{"compound": "Si(100)-(2×1), with one Cl on each dimer atom", "system": "one impact of a neutral 35 eV Ar atom, incident along the normal, aimed at a point 0.1 Å from the highest atom, which is Cl, on a line that passes 0.10 Å from Cl 1.9 Å above the top and 0.67 Å from Si at the top, slab at 0 K", "method": "PBEsol on r2SCAN geometries", "remark": "not checked against measurements; not converged with the k-mesh; one trajectory, not a mean", "net energy change of the relaxed slab plus any departed species at rest, relative to the pristine slab and the free projectile [eV]": 8.00}